Calculated properties

Formula & Symmetry & Functional & Remark & E$_{mix}$ (ref. RhAu$_{2}$Zn$_{3}$ and RhCd$_{2}$Zn$_{3}$, both P4/mmm) [meV atom⁻¹] \\
\hline
Zn$_{6}$AuCd$_{3}$Rh$_{2}$ & I4mm, no. 107 & r2SCAN+SOC & doubtful: the cell and its end members may not have kept one structure & -12.09 \\